DFT results

PET-MAD-S 1.6 (machine-learned potential) gives F$_9$H$_3$La$_4$ (Cm, #8) (remark: doubtful: the cell and its end members may not have kept one structure) a mixing energy relative to LaF$_3$ and LaH$_3$ in the P63/mmc structure of 26.59 meV per atom.